Simulation summary

1. GaAlN2 (Pmn21), +0.8% biaxial strain in the (001) plane: r2SCAN calculated direct band gap 3.311 eV
2. CsRb3H4 (Pm-3m), +1.5% uniaxial strain along [110], other dimensions held: HSE06@PBE calculated direct band gap 3.367 eV